Simulation summary

BiMnF₆ [#67] / PBE+U / largest single-site spin moment (m_max): 3.870 μB